{"formula": "MnCo2Au", "sg": "Pmm2", "case": "(110) face, slab thickness = 8.6 Å", "xc": "DFT-PBE", "specific surface energy [J/m^2]": 1.46}
{"formula": "ordered CdS0.5Se0.5", "sg": "P3m1", "case": "(11-20) face, slab thickness = 8.6 Å", "xc": "PET-MAD-S 1.6+D3(BJ) (machine-learned potential)", "specific surface energy [J/m^2]": 0.47}
{"formula": "Pb2SSe", "sg": "C2/m", "case": "(010) surface, 4.2 Å film", "xc": "DFT-PBEsol", "remark": "doubtful: it includes the strain energy of another functional's geometry", "specific surface energy [J/m^2]": 0.34}
{"formula": "ordered Hg0.5Zn0.5S", "sg": "R3m", "case": "(11-20) face, slab thickness = 7.9 Å", "xc": "PBE+U", "remark": "doubtful: it includes the strain energy of another functional's geometry", "specific surface energy [J/m^2]": 0.19}
{"formula": "MgZn2Te3", "sg": "P3m1", "case": "(11-20) surface, 4.4 Å film", "xc": "DFT-PBE", "specific surface energy [J/m^2]": 0.20}
{"formula": "beta-Ge3N4", "sg": "P63/m", "case": "(0001) surface, 7.7 Å film", "xc": "PET-OMat-S (machine-learned potential)", "specific surface energy [J/m^2]": 1.95}
{"formula": "YLuSe2F2", "sg": "R-3m", "case": "(11-20) face, slab thickness = 8.1 Å", "xc": "DFT-PBEsol", "remark": "doubtful: it includes the strain energy of another functional's geometry", "specific surface energy [J/m^2]": 0.67}
{"formula": "ordered Sn0.5Ge0.5O2", "sg": "Cmmm", "case": "(100) face, slab thickness = 6.5 Å", "xc": "SevenNet-0 (machine-learned potential)", "specific surface energy [J/m^2]": 0.79}
{"formula": "LiAuSn", "sg": "P63/mmc", "case": "(11-20) face, slab thickness = 7.1 Å", "xc": "DFT-PBE", "specific surface energy [J/m^2]": 0.65}
{"formula": "wurtzite ZnS", "sg": "P63mc", "case": "(10-10) face, slab thickness = 13.3 Å", "xc": "PET-OMat-S (machine-learned potential)", "specific surface energy [J/m^2]": 0.38}
{"formula": "TiTaGe2", "sg": "Amm2", "case": "(010) face, slab thickness = 7.5 Å", "xc": "DFT-PBE", "remark": "doubtful: it includes the strain energy of another functional's geometry", "specific surface energy [J/m^2]": 1.65}
{"formula": "Mo", "sg": "Im-3m", "case": "(110) surface, 19.9 Å film", "xc": "DFT (LDA)", "remark": "doubtful: it includes the strain energy of another functional's geometry", "specific surface energy [J/m^2]": 3.17, "expt.": "Mo (Im-3m): mean surface energy = 1.96 J/m² (solid at melting point)"}